Calculated properties

Formula  Space group  System  Functional  Result
TaNi  Cmcm  -  PBEsol  lowest optical phonon frequency at Γ (imaginary shown as negative) 117.0 cm-1
WRu2Ge  P4/mmm  -  vdW-DF3-opt1  enthalpy of formation -0.10 eV per atom
LaGa2Al4  Cmmm  -  TM  enthalpy of formation -0.31 eV per atom
Rh2PtCu3  Amm2  -  HSE06  θD from the mean sound velocity 329.8 K
MgMoN2  P63/mmc  -4.5% biaxial strain in the (10-10) plane, other dimensions held  r²SCAN  mean NN distance 2.054 angstrom; d_min(Mo–first shell) 2.060 angstrom; longest Mo bond length in the first coordination shell 2.102 angstrom
Cu2CdSnS2Se2  C2  +1.5% biaxial strain in the (001) plane, other dimensions held  r²SCAN  lowest optical phonon frequency at Γ (imaginary shown as negative) 56.34 cm-1
AlIn3P4  P-43m  -3% uniaxial strain along [111]  PET-MAD-S 1.6 (machine-learned potential)  strain energy per atom 7.656 meV atom⁻¹; uniaxial stress (tension positive) -3.357 GPa
NbMo3  Immm  -  LDA  average volume per atom 15.6 Å³ per atom